Calculations on vacancy-compensated Mg-doped HfO2 in the antipolar Pbca structure, 3.12% Mg on cation sites, 1.56% V_O on O sites (epitaxial constraint: polar phase (111), biaxial strain 0%, orientation of lowest energy for this phase, 1 SQS, Hf31MgO63) with r2SCAN+rVV10 yield an effective coordination number of Mg of 5.9, a mean bond length of magnesium atoms of 2.131 Å, an effective coordination number of Hf of 6.8, a mean bond length of hafnium atoms of 2.133 Å, an effective coordination number of O of 3.4 and a mean bond length of oxygen atoms of 2.131 Å.